First-principles data

r2SCAN+rVV10 run on wurtzite-phase GaN (0001) layer between two grounded N-terminated WN (0001) contacts, single-domain ferroelectric 8 cation planes thick, misfit taken up by straining NiAs-type WN, abrupt interfaces, P directed from plane 1 toward the opposite interface (remark: not checked against measurements; an electrode reconstructed) finished: PDOS of cation plane 7 at the Fermi level = 0.0050 per eV per cation, PDOS of cation plane 8 at the Fermi level = 0.0086 per eV per cation